Calculations on MgPt7Ge2 (space group I4/mmm) with r²SCAN yield a B0 of 201 GPa. With r²SCAN, we obtain for ZrMnIr (space group Imma, orthorhombic) a B0 of 181 GPa. With r²SCAN, we obtain for Ca3Bi4 (space group Fdd2, orthorhombic) a B0 of 32 GPa. Calculations on W2Si (space group Fddd, orthorhombic) with r²SCAN yield a B0 of 300 GPa. With r2SCAN+U, we obtain for CuNbO3 (space group R3c, rhombohedral) a B0 of 171 GPa. With r²SCAN, we obtain for Al5As3S3 (space group Cm, monoclinic) a B0 of 55 GPa. With r²SCAN, we obtain for Cu2Ga2Te3S (space group C2) a B0 of 60 GPa. Calculations on TlBa2FeO5 (space group Cmc21, orthorhombic) with r2SCAN+U yield a B0 of 78 GPa.